{"formula": "orthorhombic CsAlH4", "xc": "PBE", "remark": "doubtful", "directionally averaged hole effective mass (harmonic mean) [mₑ]": 3.280}
{"formula": "galena (PbS)", "sg": "Fm-3m", "case": "+1.6% uniaxial strain along [001]", "measured": "unstrained PbS (halite, Fm-3m): hole mass = 0.1 m_e (density-of-states)", "xc": "r2SCAN", "directionally averaged hole effective mass (harmonic mean) [mₑ]": 0.148, "energy relative to the unstrained structure [meV per atom]": 2.535, "uniaxial stress (+ tensile, − compressive) [GPa]": 1.962}
{"formula": "tetragonal Ba2ZrTiO6", "sg": "No. 123", "case": "-0.5% equibiaxial strain in (100)", "xc": "PBEsol", "remark": "doubtful", "directionally averaged hole effective mass (harmonic mean) [mₑ]": 1.166}
{"formula": "orthorhombic KTlTe", "sg": "No. 62", "xc": "PBEsol", "directionally averaged hole effective mass (harmonic mean) [mₑ]": 2.175}
{"formula": "tetragonal SrAl2HfO6", "sg": "No. 123", "xc": "r2SCAN+rVV10", "directionally averaged hole effective mass (harmonic mean) [mₑ]": 1.736}
{"formula": "monoclinic InGa2AlO6", "sg": "No. 8", "case": "-1.6% equibiaxial strain in (001)", "xc": "PBE", "remark": "doubtful", "directionally averaged hole effective mass (harmonic mean) [mₑ]": 2.776}
{"formula": "half-Heusler TiNiGe", "sg": "F-43m", "xc": "PBEsol", "directionally averaged hole effective mass (harmonic mean) [mₑ]": 0.896, "polycrystalline shear modulus in the Voigt-Reuss-Hill approximation [GPa]": 90.43, "VRH-averaged elastic modulus E [GPa]": 228.3, "c11 [GPa]": 263.9, "c12 [GPa]": 108.3}
{"formula": "rhombohedral NaInO2", "sg": "No. 166", "case": "+0.8% equibiaxial strain in (0001)", "xc": "revPBE+D3", "remark": "doubtful", "directionally averaged hole effective mass (harmonic mean) [mₑ]": 2.401}
{"formula": "CdCl2", "case": "sheet", "xc": "PBEsol", "directionally averaged hole effective mass (harmonic mean) [mₑ]": 1.004}
{"formula": "rhombohedral LiHTaNbO6", "sg": "No. 146", "xc": "PBEsol", "directionally averaged hole effective mass (harmonic mean) [mₑ]": 1.694}
{"formula": "monoclinic W4SeS7", "sg": "No. 8", "xc": "PBE", "directionally averaged hole effective mass (harmonic mean) [mₑ]": 0.647}
{"formula": "rhombohedral KLiTa2O6", "sg": "No. 146", "xc": "PBE", "remark": "doubtful", "directionally averaged hole effective mass (harmonic mean) [mₑ]": 1.802}
{"formula": "trigonal LaYAl2O6", "sg": "No. 164", "case": "keeping the LaYSc2O6 lattice", "xc": "PBE", "directionally averaged hole effective mass (harmonic mean) [mₑ]": 1.903}
{"formula": "monoclinic YSc2Ga3N6", "sg": "No. 8", "case": "keeping the YSc2In3N6 lattice", "xc": "PBE", "directionally averaged hole effective mass (harmonic mean) [mₑ]": 0.660}
{"formula": "monoclinic CaCdI4", "sg": "No. 12", "xc": "LDA", "remark": "doubtful", "directionally averaged hole effective mass (harmonic mean) [mₑ]": 0.626}
{"formula": "MgZnO2", "sg": "P3m1", "case": "+2% biaxial strain in the (0001) plane", "xc": "PBEsol", "remark": "doubtful", "directionally averaged hole effective mass (harmonic mean) [mₑ]": 0.706}
{"formula": "rhombohedral YSc2In2N5", "sg": "No. 166", "case": "-1% equibiaxial strain in (11-20)", "xc": "PBEsol", "directionally averaged hole effective mass (harmonic mean) [mₑ]": 0.414, "energy relative to the unstrained structure [meV per atom]": 3.262, "avg. in-plane stress (+ = tension) [GPa]": -4.038}
{"formula": "monoclinic PtPdSe3S", "sg": "No. 4", "xc": "r2SCAN+rVV10", "directionally averaged hole effective mass (harmonic mean) [mₑ]": 0.633}
{"formula": "orthorhombic ScGe2TaO6", "sg": "No. 25", "xc": "LDA", "directionally averaged hole effective mass (harmonic mean) [mₑ]": 0.774}
{"formula": "CrSi2", "sg": "P6422", "case": "+1.2% uniaxial strain along [0001]", "measured": "unstrained CrSi2 (C40, P6222): hole mass = 3.2 m_e (density-of-states)", "xc": "r2SCAN", "directionally averaged hole effective mass (harmonic mean) [mₑ]": 1.177, "energy relative to the unstrained structure [meV per atom]": 2.037, "uniaxial stress (+ tensile, − compressive) [GPa]": 4.655}
{"formula": "monoclinic In5AlP6", "sg": "No. 6", "case": "-1% equibiaxial strain in (001)", "xc": "PBE", "directionally averaged hole effective mass (harmonic mean) [mₑ]": 0.163, "energy relative to the unstrained structure [meV per atom]": 2.243, "avg. in-plane stress (+ = tension) [GPa]": -1.412}
{"formula": "Cu2WS2Se2", "case": "isolated sheet", "xc": "GLLB-SC", "directionally averaged hole effective mass (harmonic mean) [mₑ]": 0.510}
{"formula": "α-Ga2O3", "case": "ε = +2.4% along [11-20], all other strain components zero", "xc": "PBEsol", "remark": "doubtful", "directionally averaged hole effective mass (harmonic mean) [mₑ]": 1.369}
{"formula": "trigonal Al3As2Sb", "sg": "No. 156", "xc": "PBE", "directionally averaged hole effective mass (harmonic mean) [mₑ]": 0.219, "polycrystalline shear modulus in the Voigt-Reuss-Hill approximation [GPa]": 35.01, "VRH-averaged elastic modulus E [GPa]": 87.80, "c11 [GPa]": 111.3, "c12 [GPa]": 35.36}
{"formula": "rhombohedral Ge3Si3N8", "sg": "No. 146", "xc": "revPBE+D3(BJ)", "remark": "doubtful", "directionally averaged hole effective mass (harmonic mean) [mₑ]": 1.514}
{"formula": "monoclinic AlGaO3", "sg": "C2/m", "xc": "PBEsol", "directionally averaged hole effective mass (harmonic mean) [mₑ]": 4.088}
{"formula": "monoclinic GaAlP2", "sg": "No. 8", "xc": "PBEsol", "directionally averaged hole effective mass (harmonic mean) [mₑ]": 0.345}
{"formula": "P4S5", "sg": "P21/m", "case": "+1.8% shear strain between [100] and [010]", "xc": "r2SCAN+D3(BJ)", "remark": "doubtful", "directionally averaged hole effective mass (harmonic mean) [mₑ]": 1.489}
{"formula": "hexagonal Cs3AgO", "sg": "No. 194", "case": "-3% equibiaxial strain in (10-10)", "xc": "LDA", "directionally averaged hole effective mass (harmonic mean) [mₑ]": 5.002, "energy relative to the unstrained structure [meV per atom]": 6.906, "avg. in-plane stress (+ = tension) [GPa]": -1.117}
{"formula": "trigonal CdZn2S2Se", "sg": "No. 156", "xc": "PBE", "directionally averaged hole effective mass (harmonic mean) [mₑ]": 0.344}
{"formula": "trigonal Cu2GaAlO4", "sg": "No. 164", "xc": "PBE", "remark": "doubtful", "directionally averaged hole effective mass (harmonic mean) [mₑ]": 3.382}
{"formula": "rhombohedral Ga3ScO6", "sg": "No. 148", "xc": "PBEsol", "directionally averaged hole effective mass (harmonic mean) [mₑ]": 2.027, "E_rel (reference: R3 ordering, 50% unlike pairs) [meV per atom]": -3.659}